First-principles data

L11 PtPd, neutral V_{Pt} defect, supercell size: 32 atoms, chemical potential limit: Pd-rich
functional: GGA-PBE
remark: doubtful: it includes the strain energy of another functional's geometry
formation energy: 1.05 eV

orthorhombic Mo1 Ta1 (Cmmm, orthorhombic), neutral V_{Mo} defect, supercell size: 32 atoms, chemical potential limit: Ta-rich
functional: GGA-PBEsol
formation energy: 3.74 eV

orthorhombic B2 Co1 Fe2 Ni1 (Fmm2, orthorhombic), neutral C_{i} defect, 36-atom cell, μi = μi(pure element)
functional: MACE-MPA-0 (machine-learned potential)
formation energy: 2.58 eV

B1 lead(II) telluride, neutral Te_{Pb} defect, supercell size: 32 atoms, chemical potential limit: Te-rich
functional: GGA-PBEsol
formation energy: 0.85 eV

monoclinic Mo1 Si8 W3 (P2/m, monoclinic), neutral V_{W} defect (site 1 of 2), 24-atom cell, μi = μi(pure element)
functional: MACE-MPA-0 (machine-learned potential)
formation energy: 3.01 eV

In3Ga2P3As2 (Cm), neutral As vacancy (next to 3 Ga and 1 In), 30-atom cell, from the pure elements
functional: LDA
remark: doubtful: it includes the strain energy of another functional's geometry
formation energy: 3.31 eV

orthorhombic Ge1 O4 Pb1 (Pmn21, orthorhombic), neutral Ge_{Pb} defect, 24-atom cell, μi = μi(pure element)
functional: LDA
formation energy: -2.47 eV

tetragonal Hf1 N2 Ti1 (P4/mmm, tetragonal), neutral V_{N} defect (next to 2 Hf and 4 Ti), 32-atom cell, μi = μi(pure element)
functional: PET-OMat-S (machine-learned potential)
formation energy: 2.94 eV

TaNb2N3 (P-6m2), neutral N vacancy (next to 6 Nb), under +1.5% of biaxial strain in the (0001) plane, 24-atom cell, from the pure elements
functional: SevenNet-l3i5 (machine-learned potential)
formation energy: 3.62 eV

tetragonal Al1 As5 Ga4 (I-4, tetragonal), neutral Li_{i} defect, 30-atom cell, μi = μi(pure element)
functional: GGA-PBE
remark: doubtful: it includes the strain energy of another functional's geometry
formation energy: 0.54 eV

hexagonal Mo1 N2 Nb1 (P-6m2, hexagonal), neutral V_{Nb} defect, 36-atom cell, μi = μi(pure element)
functional: PET-OMat-S (machine-learned potential)
formation energy: -0.34 eV

trigonal Al1 Ga1 N2 (P3m1, trigonal), neutral V_{Ga} defect (site 1 of 2), 32-atom cell, μi = μi(pure element)
functional: GGA-PBEsol
formation energy: 7.50 eV